First-principles data

With G0W0 from r2SCAN, we obtain for B1 Be1 Li1 O3 (P-1) a smallest direct bandgap in single-shot GW (G₀W₀) with spin–orbit effects of 10.03 eV and a calculated G₀W₀+SOC gap difference E<sub>g</sub>(direct) − E<sub>g</sub>(fundamental) of 0.14 eV.
Calculations on double perovskite Sr2CdWO6 (P21/c) with G0W0 from r2SCAN (with r2SCAN's spin-orbit coupling added) yield a smallest direct bandgap in single-shot GW (G₀W₀) with spin–orbit effects of 5.11 eV and a calculated G₀W₀+SOC gap difference E<sub>g</sub>(direct) − E<sub>g</sub>(fundamental) of 0.06 eV.
Calculations on natisite-type lithium titanosilicate with G0W0 from r2SCAN yield a smallest direct bandgap in single-shot GW (G₀W₀) with spin–orbit effects of 6.80 eV and a calculated G₀W₀+SOC gap difference E<sub>g</sub>(direct) − E<sub>g</sub>(fundamental) of 0.36 eV.
With G0W0 from r2SCAN (with r2SCAN's spin-orbit coupling added), we obtain for ordered Mg<sub>0.25</sub>Cd<sub>0.75</sub>Te (P-43m) a smallest direct bandgap in single-shot GW (G₀W₀) with spin–orbit effects of 2.06 eV and a calculated G₀W₀+SOC gap difference E<sub>g</sub>(direct) − E<sub>g</sub>(fundamental) of 0.00 eV.
With G0W0 from r2SCAN (with r2SCAN's spin-orbit coupling added), we obtain for Os1 S1 Sb1 (P2<sub>1</sub>/c) a smallest direct bandgap in single-shot GW (G₀W₀) with spin–orbit effects of 1.63 eV and a calculated G₀W₀+SOC gap difference E<sub>g</sub>(direct) − E<sub>g</sub>(fundamental) of 0.09 eV.
Calculations on O24 Sb15 Sc1 (Pm) with G0W0 from r2SCAN (with r2SCAN's spin-orbit coupling added) yield a smallest direct bandgap in single-shot GW (G₀W₀) with spin–orbit effects of 4.00 eV and a calculated G₀W₀+SOC gap difference E<sub>g</sub>(direct) − E<sub>g</sub>(fundamental) of 0.07 eV.
Calculations on Hf3 O8 Sn1 (I-42m) with G0W0 from r2SCAN (with r2SCAN's spin-orbit coupling added) yield a smallest direct bandgap in single-shot GW (G₀W₀) with spin–orbit effects of 6.01 eV and a calculated G₀W₀+SOC gap difference E<sub>g</sub>(direct) − E<sub>g</sub>(fundamental) of 0.12 eV.
Calculations on normal spinel magnesium thioindate with G0W0 from r2SCAN (with r2SCAN's spin-orbit coupling added) yield a smallest direct bandgap in single-shot GW (G₀W₀) with spin–orbit effects of 3.10 eV and a calculated G₀W₀+SOC gap difference E<sub>g</sub>(direct) − E<sub>g</sub>(fundamental) of 0.00 eV.
With G0W0 from r2SCAN (with r2SCAN's spin-orbit coupling added), we obtain for In2 Se2 Te1 (I4<sub>1</sub>md) a smallest direct bandgap in single-shot GW (G₀W₀) with spin–orbit effects of 2.49 eV and a calculated G₀W₀+SOC gap difference E<sub>g</sub>(direct) − E<sub>g</sub>(fundamental) of 0.00 eV.
With G0W0 from r2SCAN (with r2SCAN's spin-orbit coupling added), we obtain for Ga2TeSe2 (I41md) a smallest direct bandgap in single-shot GW (G₀W₀) with spin–orbit effects of 2.92 eV and a calculated G₀W₀+SOC gap difference E<sub>g</sub>(direct) − E<sub>g</sub>(fundamental) of 0.10 eV.
Calculations on Cs1 I4 Sb1 (C2/c) with G0W0 from r2SCAN (with r2SCAN's spin-orbit coupling added) yield a smallest direct bandgap in single-shot GW (G₀W₀) with spin–orbit effects of 3.22 eV and a calculated G₀W₀+SOC gap difference E<sub>g</sub>(direct) − E<sub>g</sub>(fundamental) of 0.05 eV.
With G0W0 from r2SCAN (with r2SCAN's spin-orbit coupling added), we obtain for Cd2 S1 Se2 Zn1 (Cmc2<sub>1</sub>) a smallest direct bandgap in single-shot GW (G₀W₀) with spin–orbit effects of 2.19 eV and a calculated G₀W₀+SOC gap difference E<sub>g</sub>(direct) − E<sub>g</sub>(fundamental) of 0.00 eV.
Calculations on β-tantalum oxide nitride with G0W0 from r2SCAN (with r2SCAN's spin-orbit coupling added) yield a smallest direct bandgap in single-shot GW (G₀W₀) with spin–orbit effects of 3.22 eV and a calculated G₀W₀+SOC gap difference E<sub>g</sub>(direct) − E<sub>g</sub>(fundamental) of 0.17 eV.
With G0W0 from r2SCAN (with r2SCAN's spin-orbit coupling added), we obtain for Al1 As1 Cd1 Se1 (R3m) a smallest direct bandgap in single-shot GW (G₀W₀) with spin–orbit effects of 2.22 eV and a calculated G₀W₀+SOC gap difference E<sub>g</sub>(direct) − E<sub>g</sub>(fundamental) of 0.00 eV.
With G0W0 from r2SCAN (with r2SCAN's spin-orbit coupling added), we obtain for indium(I) tetrafluoroborate (Pnma) a smallest direct bandgap in single-shot GW (G₀W₀) with spin–orbit effects of 7.62 eV and a calculated G₀W₀+SOC gap difference E<sub>g</sub>(direct) − E<sub>g</sub>(fundamental) of 0.03 eV.
With G0W0 from r2SCAN (with r2SCAN's spin-orbit coupling added), we obtain for N3 Sr1 W1 (C2/c) a smallest direct bandgap in single-shot GW (G₀W₀) with spin–orbit effects of 2.57 eV and a calculated G₀W₀+SOC gap difference E<sub>g</sub>(direct) − E<sub>g</sub>(fundamental) of 0.15 eV.
With G0W0 from r2SCAN, we obtain for chalcopyrite MgSiP2 (I-42d) a smallest direct bandgap in single-shot GW (G₀W₀) with spin–orbit effects of 2.34 eV and a calculated G₀W₀+SOC gap difference E<sub>g</sub>(direct) − E<sub>g</sub>(fundamental) of 0.00 eV.
With G0W0 from r2SCAN (with r2SCAN's spin-orbit coupling added), we obtain for beta-plumbous oxide (Pbcm) a smallest direct bandgap in single-shot GW (G₀W₀) with spin–orbit effects of 3.38 eV and a calculated G₀W₀+SOC gap difference E<sub>g</sub>(direct) − E<sub>g</sub>(fundamental) of 0.31 eV.
With G0W0 from r2SCAN (with r2SCAN's spin-orbit coupling added), we obtain for Bi2 O16 Te2 W3 (C2/c) a smallest direct bandgap in single-shot GW (G₀W₀) with spin–orbit effects of 4.48 eV and a calculated G₀W₀+SOC gap difference E<sub>g</sub>(direct) − E<sub>g</sub>(fundamental) of 0.09 eV.
With G0W0 from r2SCAN (with r2SCAN's spin-orbit coupling added), we obtain for 4H-stannic sulfide a smallest direct bandgap in single-shot GW (G₀W₀) with spin–orbit effects of 2.41 eV and a calculated G₀W₀+SOC gap difference E<sub>g</sub>(direct) − E<sub>g</sub>(fundamental) of 0.27 eV.
With G0W0 from r2SCAN (with r2SCAN's spin-orbit coupling added), we obtain for ZnAs (Pbca) a smallest direct bandgap in single-shot GW (G₀W₀) with spin–orbit effects of 1.32 eV and a calculated G₀W₀+SOC gap difference E<sub>g</sub>(direct) − E<sub>g</sub>(fundamental) of 0.45 eV.
Calculations on Ag1 Rb2 Se4 V1 (Fddd) with G0W0 from r2SCAN (with r2SCAN's spin-orbit coupling added) yield a smallest direct bandgap in single-shot GW (G₀W₀) with spin–orbit effects of 2.41 eV and a calculated G₀W₀+SOC gap difference E<sub>g</sub>(direct) − E<sub>g</sub>(fundamental) of 0.12 eV.
With G0W0 from r2SCAN (with r2SCAN's spin-orbit coupling added), we obtain for Ba1 K1 S4 V1 (Pnma) a smallest direct bandgap in single-shot GW (G₀W₀) with spin–orbit effects of 2.60 eV and a calculated G₀W₀+SOC gap difference E<sub>g</sub>(direct) − E<sub>g</sub>(fundamental) of 0.00 eV.
With G0W0 from r2SCAN (with r2SCAN's spin-orbit coupling added), we obtain for As1 P1 Si1 Zn1 (Cc) a smallest direct bandgap in single-shot GW (G₀W₀) with spin–orbit effects of 1.95 eV and a calculated G₀W₀+SOC gap difference E<sub>g</sub>(direct) − E<sub>g</sub>(fundamental) of 0.00 eV.
Calculations on wurtz-stannite Ag<sub>2</sub>CdGeS<sub>4</sub> with G0W0 from r2SCAN (with r2SCAN's spin-orbit coupling added) yield a smallest direct bandgap in single-shot GW (G₀W₀) with spin–orbit effects of 1.85 eV and a calculated G₀W₀+SOC gap difference E<sub>g</sub>(direct) − E<sub>g</sub>(fundamental) of 0.00 eV.
With G0W0 from r2SCAN (with r2SCAN's spin-orbit coupling added), we obtain for ε-Bi2O3 (Pccn) a smallest direct bandgap in single-shot GW (G₀W₀) with spin–orbit effects of 3.54 eV and a calculated G₀W₀+SOC gap difference E<sub>g</sub>(direct) − E<sub>g</sub>(fundamental) of 0.00 eV.
Calculations on Al1 In2 N3 (Cmc2<sub>1</sub>) with G0W0 from r2SCAN (with r2SCAN's spin-orbit coupling added) yield a smallest direct bandgap in single-shot GW (G₀W₀) with spin–orbit effects of 2.20 eV and a calculated G₀W₀+SOC gap difference E<sub>g</sub>(direct) − E<sub>g</sub>(fundamental) of 0.00 eV.
Calculations on Bi2 Mg2 Sr1 (P-3m1) with G0W0 from r2SCAN (with r2SCAN's spin-orbit coupling added) yield a smallest direct bandgap in single-shot GW (G₀W₀) with spin–orbit effects of 0.83 eV and a calculated G₀W₀+SOC gap difference E<sub>g</sub>(direct) − E<sub>g</sub>(fundamental) of 0.00 eV.
With G0W0 from r2SCAN (with r2SCAN's spin-orbit coupling added), we obtain for Nb4 O15 Sr5 (P-3c1) a smallest direct bandgap in single-shot GW (G₀W₀) with spin–orbit effects of 4.78 eV and a calculated G₀W₀+SOC gap difference E<sub>g</sub>(direct) − E<sub>g</sub>(fundamental) of 0.03 eV.
With G0W0 from r2SCAN (with r2SCAN's spin-orbit coupling added), we obtain for Pb3 S4 Sr1 (R-3m) a smallest direct bandgap in single-shot GW (G₀W₀) with spin–orbit effects of 1.19 eV and a calculated G₀W₀+SOC gap difference E<sub>g</sub>(direct) − E<sub>g</sub>(fundamental) of 0.00 eV.
With G0W0 from r2SCAN (with r2SCAN's spin-orbit coupling added), we obtain for As1 Mg1 Na1 (P4/nmm) a smallest direct bandgap in single-shot GW (G₀W₀) with spin–orbit effects of 2.27 eV and a calculated G₀W₀+SOC gap difference E<sub>g</sub>(direct) − E<sub>g</sub>(fundamental) of 0.00 eV.
With G0W0 from r2SCAN (with r2SCAN's spin-orbit coupling added), we obtain for N4 Sr4 Ti1 (P-1) a smallest direct bandgap in single-shot GW (G₀W₀) with spin–orbit effects of 2.18 eV and a calculated G₀W₀+SOC gap difference E<sub>g</sub>(direct) − E<sub>g</sub>(fundamental) of 0.20 eV.